Simulation summary

Formula; System; Functional; Remark; Vertical photoionization energy for electron emission from charge state -1 [eV]
m-HfO2; Co at an interstitial site, total magnetic moment 1 μB for q = 0 and 0 μB for q = -1; HISS; "a lower electronic state was found; such values missed their lab check"; 1.57